Within DFT-PBEsol, InGaSe3 (space group R32) is found to have a formation enthalpy of -0.43 eV atom⁻¹.